Simulation summary

Formula & Symmetry & Case & Functional & Remark & Result & lab value \\
\hline
MgLa2SiSe6 & R-3 & - & PBEsol+D3 & - & mean atomic volume 23.7 Å³/atom & - \\
monoclinic Pd$_{4}$In$_{3}$Sn$_{3}$ & No. 13 & - & OFR2 & doubtful: it includes the strain energy of another functional's geometry & E$_{f}$ -0.41 eV atom⁻¹ & - \\
MgZnO2 & P3m1 & +3% uniaxial strain along [11-20], other dimensions held & r²SCAN & - & electron band mass 0.27 m0 & - \\
trigonal Ti$_{2}$NbSe$_{3}$Te$_{3}$ & No. 156 & - & rev-vdW-DF2 & - & mean atomic volume 23.9 Å³/atom & - \\
monoclinic ordered TiReS$_{3.5}$Te$_{0.5}$ & No. 6 & - & rVV10 & - & B$_{0}$ 50 GPa & - \\
quartz (SiO$_{2}$) & No. 154 & - & r²SCAN & - & E$_{onset}$ (α = 10 μm⁻¹) 8.415 eV; reflectance (589 nm) 4.536 %; refractive index n (λ = 589 nm) 1.541; imaginary part of the refractive index at 589 nm 0.000; refractive index n (λ = 193 nm) 1.669; imaginary part of the refractive index at 193 nm 0.000 & refractive index = 1.55 (quartz, rounded) \\
orthorhombic B$_{3}$N$_{2}$As & No. 42 & - & rev-vdW-DF2 & - & density of states within about 0.2 eV of the Fermi energy 0.145 states/eV per atom & - \\
trigonal SeS$_{2}$ & No. 164 & - & PBEsol+D3(BJ) & - & mean atomic volume 18.9 Å³/atom & - \\